Simulation summary

We ran one-shot HSE06 on r2SCAN+rVV10 orbitals and geometries on an antipolar Pbca ZrO2 (001) slab in vacuum (6 cation layers) (indexed on a 10.1 × 5.3 × 5.1 Å cell, with 2 H2O taken up on each face per 53 Å² cell) (remark: the same calculation in r2SCAN+rVV10 missed its lab check; the bare film is only metastable) and found that its binding energy per adsorbed H2O relative to the pristine film (negative for favorable binding) is -2.056 eV.
We ran r2SCAN+rVV10 on an unsupported 5-cation-layer HfO2 (101) slab cleaved from the tetragonal P42/nmc phase (indexed on a 3.6 × 3.6 × 5.2 Å cell, with 2 × (O replaced by NH) on each face per 45 Å² cell) (remark: not checked against measurements; the bare film is only metastable; it may have no barrier to the lower form; only metastable) and found that its substitution energy relative to the clean slab, per O replaced by NH, with NH3 as reactant and H2O as by-product (negative if exothermic) is 0.959 eV.
We ran r2SCAN+rVV10 on a Pca2_1 Hf0.5Zr0.5O2 (011) slab in vacuum (8 cation layers) (polar axis c, Hf and Zr in alternate planes, with 3 × (O replaced by 2 F) on each face per 37 Å² cell) (remark: not checked against measurements; includes the effect of the field from its faces' net charge; the bare film is only metastable) and found that its reaction energy relative to the bare film per O replaced by 2 F, consuming HF and releasing H2O (negative if favorable) is -2.175 eV.